| formula | space group | theory | remark | ΔE (vs. I-4 phase) [meV per atom] |
|---|---|---|---|---|
| Ga2ZnS4 | P-42m | PBEsol+D3 | doubtful: it includes the strain energy of another functional's geometry | 6.38 |
| stannite-type SnZnCu2S4 | - | PET-OMat-S+D3(BJ) (machine-learned potential) | - | 1.20 |
| In2ZnSe4 | Fd-3m | PBE+D4 | - | 39.74 |
| SnZnLi2S4 | I-42m | SCAN | doubtful: it includes the strain energy of another functional's geometry | 9.86 |
| LiH2N | P-421m | PBE+D3(BJ) | - | 15.89 |